According to r²SCAN+rVV10, the band of the bend of OH bonded to Ga and In (the lower in wavenumber of 2 such; one mode per cell) at the reacting site before the step O-ZrCl3* + H2O → O-ZrCl2(OH)* + HCl (earlier: ZrCl4 binds at O-H and loses Cl as HCl) on a-InGaZnO4 surface at a coverage of 6.9 OH/nm² (1.2 nm² supercell) (remark: not checked against measurements; one small patch, and a learned potential made the glass; other bonds also changed, which the equation doesn't show; less sure, as it couples to atoms that were held) has an IR intensity per cell with the field normal to the surface of 1.0 km/mol.
According to ωB97M-V/SMD//B3LYP-D4 with 12 explicit outer waters, the aqueous equilibrium [Ti(C5H7O2)(OH)3(H2O)] + C5H8O2 ⇌ [TiO(C5H7O2)2(H2O)] + 2 H2O (ligand, in any protonation state: acetylacetonate) (remark: not checked against measurements, and ωB97M-V/SMD's mean absolute error on binding constants is 2.5 log units) has a log_10 K (25 °C) of 4.0 and a Δ_rG° at 25 °C of -23.1 kJ mol⁻¹.